| formula | system | method | remark | result |
|---|---|---|---|---|
| amorphous Si3N4 surface with 4.3 NH2 nm⁻² and 4.3 NH nm⁻² | reaction N-H* + APTES → N-Si(OEt)2(C3H8N)* + EtOH (APTES = (3-aminopropyl)triethoxysilane), cell footprint 1.16 nm² | rev-vdW-DF2//r2SCAN+rVV10 | r2SCAN+rVV10 missed its lab check on barriers; a higher saddle may lie on the way; crowded by its periodic images; its edge-sharing tetrahedra may be unusually reactive; one patch of a glass that a learned potential made; the slab has a lower form | activation energy from the adsorbed state 1.45 eV |
| F-covered α-cristobalite SiO2(101), 4.9 F per nm² | ligand transfer F* + SiHCl(CH3)2 → Cl* + SiHF(CH3)2, which hands Cl to a top Si atom (originally bonded to 3 O and 1 F), simulation cell with a 1.63 nm² cross-section parallel to the surface | r2SCAN+rVV10 | this method missed its lab check on barriers | activation barrier relative to the adsorbed state 1.90 eV; E_TS relative to the separated reactants 1.48 eV; reverse barrier height referenced to the adsorbed products 1.63 eV; maximum energy climb along the path through desorption, from any state to a later one 1.90 eV |
| (NH2 + H)/Si(100)-(2×1) at one pair per dimer with all NH2 along the same edge of the row | reaction N-H* + Zr(NMe2)4 → N-Zr(NMe2)3* + HNMe2 (first ligand exchange), calculated in a cell of 1.18 square nanometers | RPBE//r2SCAN+rVV10 | r2SCAN+rVV10 missed its lab check on barriers | energy barrier relative to the adsorbed reactants 0.55 eV; energy of the transition state with respect to the infinitely separated reactants 1.26 eV; reverse activation barrier E_a,r with respect to the adsorbed products 0.47 eV; largest energy rise from any state to any later state along the reaction coordinate, including product desorption 1.26 eV |
| Ge(111) surface with H termination | reaction Si2H6(g) + H* → Si2H5* + H2(g) (exchange with a surface group; the molecule's Si atom gives one of its own H atoms to the leaving group, and takes the surface's) at a surface Ge atom, cell cross-section 1.25 nm² parallel to the surface | ωB97M-V//r2SCAN+rVV10 | not checked against measurements | activation barrier relative to the adsorbed state 2.22 eV; TS energy vs. separated reactants 1.95 eV; E_b,rev referenced to the adsorbed products 2.40 eV; overall barrier height, largest energy difference between any state and a later, higher one, counting desorption 2.22 eV |
| bare Si(001)-2×1 capped with three atomic layers of Ge | reaction Si2H6(g) → SiH3* + SiH3* (dissociative adsorption; the two halves go to the two atoms of one dimer) at whichever two nearby dimer atoms give the lowest path (bare Ge and bare Ge), cell cross-section 2.36 nm² parallel to the surface | rev-vdW-DF2//r2SCAN+rVV10 | r2SCAN+rVV10 missed its lab check on barriers | activation barrier relative to the adsorbed state 1.06 eV; TS energy vs. separated reactants 0.60 eV; backward reaction barrier 2.18 eV; overall reaction barrier, maximum energy rise from any state to a subsequent state 1.06 eV |
| amorphous HfO2 at zero adsorbate coverage | etch step CH2F2(g) → CH2F (on 1 Hf and 1 O) + F (on 1 Hf) (CH2F2 breaking its C-F bond), simulation cell with a 1.19 nm² cross-section parallel to the surface | rev-vdW-DF2//r2SCAN+rVV10 | not checked against measurements; one patch of a glass that a learned potential made | activation barrier relative to the adsorbed state 0.65 eV; E_TS relative to the separated reactants -0.14 eV; backward reaction barrier 2.60 eV |